Computed values

otherwise H-terminated Si(110), band of the Si-H stretch of SiH bonded to three Si (2 modes per cell) at the reacting site after the step SiH3Cl(g) → SiH3* + Cl* (at two bonded surface atoms (bare Si and bare Si)), 1.3 nm² cell
functional: GGA-PBEsol
remark: not checked against measurements; the product may have lower forms; rough, from few k-points
infrared intensity (per cell, summed over both in-plane directions): 130 km/mol

α-cristobalite SiO2(101) with 4.9 single silanols per nm², band of the antisymmetric Hf-Cl stretch of Cl bonded to Hf (one mode per cell) at the reacting site before the step O-HfCl3* + NH3 → O-HfCl2(NH2)* + HCl (earlier: HfCl4 binds at O-H and loses Cl as HCl), 1.6 nm² cell
functional: r2SCAN+rVV10
remark: not checked against measurements; less sure, as it couples to atoms that were held
infrared intensity (per cell, field normal to the surface): 5.7 km/mol